DFT results

With r²SCAN, we obtain for the (Oᵢ + Hᵢ) complex in m-hafnia (spin state with total moment 1 μB for defect charge -2 and 0 μB for defect charge -3, metastable form of the defect at charge -3) (remark: one charge is never the lowest (negative U); the pair isn't bound at some charges; one vibration describes it poorly; such values missed their lab check) a Huang–Rhys factor on the q = -2 potential energy surface, starting from the q = -3 structure of 40, an effective phonon energy ħΩ in charge state -2, along the -2/-3 configuration coordinate of 55 meV and an effective phonon energy ħΩ in charge state -3, along the -2/-3 configuration coordinate of 36 meV.

Calculations on Hf on Mo's site in a stack of monoclinic HfO2(010) between Mo(110) electrodes with 5.6 more O per nm² (outermost electrode layer at interface 1, site coordinated by 9 Mo + 2 O, 9.4×10¹³ cm⁻²) with HSE06 (remark: one site in one model; a hybrid's energy for a metal is a doubtful reference; not checked against measurements) yield a formation energy at the electrode's Fermi level (against hcp Hf and bcc Mo) of -1.95 eV.

With r2SCAN-D4//ωB97X-D3(BJ), we obtain for the gas-phase silylation Ta(CH3O)5 + SiH4 → Ta(CH3O)4(SiH3) + CH3OH (remark: not checked against measurements; the saddle lies below the separated products) a 298 K activation enthalpy for the singlet channel measured from the separated-reactant asymptote of 113.4 kJ mol⁻¹.

With r2SCAN ΔSCF, we obtain for a metal with a share of the trapped electrons at interstitial H (charge -1; with two electrons trapped on metals) in amorphous In-Zn-O with In:Zn = 1:5 (remark: not checked against measurements; a learned potential made the glass; without the cell's charged background, about 0.2 eV higher per unit of positive charge; most sites may ionize in a larger cell; most sites include a lasting rearrangement of the glass; most sites are probably less stable than at charge +1) a ΔE_B(In 3d) relative to the In average in the defect-free film (mean of 14 sites where the atom is In) of -0.54 eV, an In 3d XPS binding-energy shift from the element's average in the defect-free film (lowest of 14 sites occupied by In) of -0.94 eV, a shift in In 3d core-electron binding energy (ΔCEBE) from the In average of the film without defects, maximum of 14 indium sites of 0.05 eV, an average In 3d chemical shift for indium bonded to 3 O (7 sites, relative to the mean indium binding energy in the defect-free film) of -0.48 eV and an average In 3d chemical shift for indium bonded to 4 O (6 sites, relative to the mean indium binding energy in the defect-free film) of -0.61 eV.

With r²SCAN, we obtain for V substituting for Ru at the (110) antiphase boundary in ruthenium aluminide (#221) (displacement vector 1/2[1-11], after lateral displacement from the ideal structure) a relaxation volume at a bulk-like site far from the fault plane of 3.0 Å^3.

With rev-vdW-DF2, we obtain for the reaction SiH2I2* → SiH2I* + I* on Si-terminated C54-TiSi2(111) precovered with 3.9 (Cp) per nm² (simulation cell of 1.82 nm² in the surface plane) (remark: this method missed its lab check on clean surfaces' barriers; the surface itself rearranges; the layer has a lower arrangement that the search missed; the barrier may be far too high, as the top wasn't joined to the reactant; no saddle, as the path falls straight to the products) a maximum of the proposed path's energy profile (separately adsorbed products set to zero) of 0.69 eV.

With r2SCAN+rVV10, we obtain for a C atom (bonded to 3 H and N; one of 3 alike) of intact adsorbed NMe3 on hydroxylated m-ZrO₂(-111) at a bridging OH coverage of 4.5 nm⁻² (coverage = 0.75/nm2) a minimum C–H bond length of 1.09 angstrom, a maximum C–H bond length of 1.10 angstrom, a C-N bond distance of 1.47 angstrom and a vertical distance above the highest heavy atom of the adsorbate-free surface of 1.6 angstrom.

Calculations on the Cr_Ti defect in anatase (titania) (total magnetization (μB): 2 for q = +2, 1 for q = +1) with r2SCAN + one-dimensional multiphonon theory with HSE06 coupling (remark: the same atoms are lower as another defect; the spin is unsure; other routes probably dominate; such values missed their lab check badly, and real capture can be far faster) yield a σ_n (direct multiphonon, 300 K, q = +2) of 5.1e-19 cm².

Calculations on a vacancy of Sr in tetragonal SrTiO3 (I4/mcm) (net spin 1 μB at charge -1 and 0 μB at charge -2) with HISS (remark: one charge is never the lowest (negative U); depends on the cell's size; may include a distortion of the host itself; such values missed their lab check) yield an effective phonon energy ħΩ in charge state -1, along the -1/-2 configuration coordinate of 28 meV, a relaxation energy in charge state -2, from the equilibrium geometry of charge state -1 of 1.59 eV, a Huang–Rhys factor on the q = -2 potential energy surface, starting from the q = -1 structure of 49, an effective phonon energy ħΩ in charge state -2, along the -1/-2 configuration coordinate of 28 meV and an emission linewidth at 0 K for electron capture by the -1 charge state of 0.56 eV.

With PBEsol ΔSCF on r2SCAN+rVV10 geometries, we obtain for an O atom (in C4H12O4Ti; bonded to C and Ti; one of 2 alike) of reacted Ti(OMe)4 (turned into C4H13O5Ti (with OH from the slab, on Si)) on Si(100)-(2×1) with every dimer capped by one OH and one H, the OH groups aligned on one side of the row (coverage = 0.85/nm2) (remark: its lab check passed, but had no case like this; the surface is metastable, as it has a lower form; other products may be lower) an O 1s core ionization energy (relative to the vacuum level of the surface with no adsorbate, calibrated using one experimental peak) of 536.30 eV.

Calculations on the Y_La defect in hexagonal lanthana (#164) (charge +1, spin 1/2, about C1 symmetry, nucleus: La with 7 O at 2.32 to 2.78 Å, 2.78 Å from the atom with the most spin) with HSE06 (remark: the isotropic part lacks core polarization) yield a ¹³⁹La A-tensor principal component (smallest in magnitude) of -11.1 MHz, an intermediate-magnitude principal value of the ¹³⁹La hyperfine tensor of -17.6 MHz and an eigenvalue of the ¹³⁹La hyperfine interaction tensor with the largest absolute value of -18.4 MHz.

With PBEsol on r2SCAN geometries, we obtain for the Fe_B defect in tantalum diboride (#191) (remark: not checked against measurements) a dissolution energy of Fe with elemental bulk Fe and B as reference states of 0.14 eV.